Computed values

We ran rev-vdW-DF2 on subsurface interstitial N under the Al/Ni-terminated NiAl(110) surface (the most weakly bound atom of an adsorbed layer of 10.0 N atoms/nm² (7 per cell), with the others left on the surface, most stable site 2.15 to 4.3 Å deep) (remark: the layer reconstructs the surface, and other reconstructions may be lower) and found that its greatest distance moved by a host atom under the combined influence of the cell's N atoms is 1.94 angstrom and its energy cost of the host-lattice distortion caused by all N atoms in the cell together is 6.95 eV.